- Au8 Ga2 Mg1 (P-1), neutral native Ga interstitial (Ga_i), 33-atom cell, chemical potentials of the pure elements: DFT (PBEsol) formation energy E_f 0.93 eV
- Nb2Ru (I4/mmm), (001) surface, 9.6 Å film: MACE-MPA-0 (machine-learned potential) E_surf 2.38 J m-2
- Ba2TiMoO6 (I4/mmm), N substituting for O, 1 in 18: DFT (r2SCAN) lattice parameter a 5.701 Å, lattice constant c 8.037 Å, ⟨dNN⟩ (dopant site, 2-fold coordination) 1.978 Å, change in cell volume per atom 0.724 %
- W3MoSe3Te5 (Cm), neutral Se vacancy (site 2 of 3), 24-atom cell, from the pure elements: r²SCAN-L (remark: doubtful: it includes the strain energy of another functional's geometry) formation energy E_f 3.08 eV
- SrPbBaBN3 (I4/mmm): MN15 median ħω of optical transitions 6.208 eV
- As1 Sc1 Se1 (Pnma), (001)-oriented surface, 9.0 Å thick film: DFT (r2SCAN) ionization potential (IP) 4.96 eV
- N1 Sn1 Ti2 (P63/mmc), (11-20)-oriented surface, 7.8 Å thick film: hybrid DFT (HSE06) (remark: doubtful: it includes the strain energy of another functional's geometry) E_surf 1.51 J m-2
- ordered MgAs1.75P0.25 (P1): hybrid DFT (HSE06) mixing enthalpy with respect to Pna21 MgP2 and Pna21 MgAs2 7.357 meV/atom
- full-Heusler HfNi2Sn (Fm-3m), (110) surface, 4.4 Å film: DFT (r2SCAN) E_surf 1.59 J m-2
- Ca2 Mn1 O4, (010) film, around 14 Å in thickness, indices relative to the ordered structure's axes, outermost Ca exchanged for Mg: hybrid DFT (HSE06) computed band gap 2.44 eV
- Ba3Ga3Si2NbO14 (P321), Ge substituting for Si, 1 in 4: DFT (PBEsol) energy of substitution 3.55 eV
- SrPd4In6 (I-42m): hybrid DFT (HSE06) (remark: doubtful: it includes the strain energy of another functional's geometry) ΔEf -0.65 eV atom⁻¹
- Rb2ThSnS4 (P2/m), neutral Th interstitial, 32-atom cell: DFT (r2SCAN) largest displacement of a host atom 2.826 Å
- Ge3 Nb1 Ta4 Ti1 (R3): DFT (PBEsol) (remark: doubtful: the cell and its end members may not have kept one structure) mixing enthalpy with respect to R3 TiNb5Ge3 and R3 TiTa5Ge3 1.609 meV/atom
- S1 Sb6 Se3 Te5 (P1), neutral vacancy on the Se sublattice (VSe) (site 2 of 3), 30-atom cell, chemical potentials of the pure elements: TM (remark: doubtful: it includes the strain energy of another functional's geometry) formation energy E_f 1.37 eV
- Bi5 Sb7 (Cm), (010)-oriented surface, 13.2 Å thick film: DFT (PBEsol) (remark: doubtful: the cells may differ in a second way, such as a distortion that only some of them made, so their differences needn't come from the stated change) E_surf 0.42 J m-2
- Ag1 Pd2 Sr2 (P4/mbm), (100)-oriented surface, 14.8 Å thick film: r²SCAN+SOC (remark: doubtful: it includes the strain energy of another functional's geometry) E_surf 0.76 J m-2
- Pb4 S1 Sn1 Te4 (Cm), Sb substitutional on Te (SbTe) (site 4 of 4), 1-in-12 replacement: DFT-LDA computed HOMO-LUMO energy gap ΔEHL 0.000 eV
- La3 Pt2 Rh1 Sn3 (P31m), neutral native Pt interstitial (Pt_i), 27-atom host supercell: DFT (r2SCAN) largest displacement of a host atom 0.591 Å
- Ge1 N3 Sr3 (R-3), Sn substitutional on Ge (SnGe), 1-in-6 replacement: r²SCAN+D3(BJ) computed widest gap in the density of states around EF 0.659 eV, computed HOMO-LUMO energy gap ΔEHL 0.438 eV
- Ta5CN4 (P-6m2): SevenNet-0 (machine-learned potential) bulk modulus B0 313 GPa
- Cd1 Mg1 Se1 Te1 (R3m), Bi substitutional on Cd (BiCd), 1-in-16 replacement: CAM-B3LYP (remark: doubtful: the k-mesh, or the interpolation on it, may be too coarse) computed widest gap in the density of states around EF 2.491 eV, total spin moment per cell 1 μB, largest atomic spin magnetic moment 0.009 μB
- Fe3RuP4 (C2): hybrid DFT (HSE06) bulk modulus B0 209 GPa
- BaIrIn2 (Cmcm): BEEF-vdW (remark: doubtful: it includes the strain energy of another functional's geometry) ΔEf -0.37 eV atom⁻¹